compound & case & method & remark & result \\
\hline
Si$_3$N$_4$ (amorphous, surface F: 4.3 nm⁻², surface NH: 4.3 nm⁻²) & etch step (*N)3SiF + FNO(g) → (*N)2SiF2 + *N(NO) (FNO breaking the Si-N back bond), Si center, neighbors before reaction F (1.58 Å), N (1.73 Å), N (1.77 Å) and N (1.80 Å), scission of the 1.77 Å bond, 1.16 nm² cell & RPBE//r²SCAN+rVV10 & not checked against measurements; its edge-sharing tetrahedra may be unusually reactive; one patch of a glass that a learned potential made; one site of one small amorphous model; the surface is metastable, as it has a lower form & energy of reaction (infinitely separated reactants to product) -0.14 eV \\
bare ZrN(100) & etch step *NH2 + *NH → *N + NH3(g) (NH3 forming from NH2 and a neighbouring NH; once the site has reacted with 3 HF), 1.36 nm² cell & rev-vdW-DF2//r²SCAN+rVV10 & not checked against measurements; a better way to the gas may need less; its electronic state is in doubt & E$_{des}$ of the gaseous product 1.49 eV \\